According to r²SCAN, FeIr$_{5}$ (space group Cmmm) has a volume of 13.9 Å³/atom.

According to r2SCAN+rVV10, Pr4 Se1 Te3 (space group No. 221) has a volume of 31.4 Å³/atom.